{"formula": "MgZn₄S₄Se", "sg": "R3m", "case": "under biaxial strain of +1.2% in the (0001) plane", "xc": "PBEsol", "strain normal to the (0001) plane [%]": -0.794}
{"formula": "Sc3GaN4", "sg": "C2/c", "xc": "PET-OMat-S (machine-learned potential)", "formation energy [eV/atom]": -1.45}
{"formula": "CuMn2InTe4", "sg": "I-42m", "xc": "PBE", "calculated smallest direct gap [eV]": 0.903}
{"formula": "Li₄Mn₄PAs₃", "sg": "Amm2", "xc": "PBEsol", "magnetic moment [μB/atom]": 0.50}
{"formula": "Cd₃Be₃SSe₅", "sg": "P3m1", "xc": "PET-OMAD-S (machine-learned potential)", "bulk modulus [GPa]": 61}
{"formula": "NbMoRu₂", "sg": "P4/mmm", "case": "under biaxial strain of -0.75% in the (100) plane", "xc": "PBEsol", "remark": "without LO-TO splitting", "highest zone-center phonon [cm-1]": 212}
{"formula": "ZrTiN₂", "sg": "P4/mmm", "xc": "PBEsol", "formation energy [eV/atom]": -1.86}
{"formula": "Co₆FeNi₇", "sg": "P4/mmm", "xc": "PET-OMat-S (machine-learned potential)", "lowest optical phonon at the zone centre (negative if imaginary) [cm⁻¹]": 66.08}
{"formula": "Al₂SeS", "case": "2D form", "xc": "PET-OMAD-S (machine-learned potential)", "remark": "without LO-TO splitting", "highest zone-center phonon [cm-1]": 469}
{"formula": "LuIn2GaO6", "sg": "R3", "xc": "PBE", "density [g/cm³]": 7.567, "mean distance to the nearest neighbour [Å]": 2.079, "lattice constant a [Å]": 5.454, "lattice constant c [Å]": 14.57, "mean distance from the Lu site to its 6 nearest neighbours [Å]": 2.226}
{"formula": "ZrTi₃O₈", "sg": "Immm", "case": "under biaxial strain of +2% in the (001) plane", "xc": "r2SCAN", "remark": "doubtful", "electron effective mass [m_e]": 1.11}
{"formula": "TiSTe", "case": "2D form", "xc": "PBEsol", "remark": "doubtful", "density of states within about 0.2 eV of the Fermi level [states/eV per atom]": 0.368}
{"formula": "Mg₂ZnO₃", "sg": "P6̄m2", "case": "+1.2% uniaxial deformation along [11̄00]", "xc": "PBE", "energy relative to the unstrained cell [meV/atom]": 0.465, "uniaxial stress, positive in tension [GPa]": 1.190}
{"formula": "Al₄P₃As", "sg": "I4̄2m", "case": "under biaxial strain of -0.5% in the (001) plane", "xc": "HSE06@PBE", "calculated smallest direct gap [eV]": 2.234}
{"formula": "HfNbVTiO8", "sg": "Pmmm", "xc": "PBEsol", "magnetic moment [μB/atom]": 0.15}
{"formula": "Fe₃Ge", "sg": "Pm3̄m", "xc": "PBE", "elastic Debye temperature [K]": 421.4}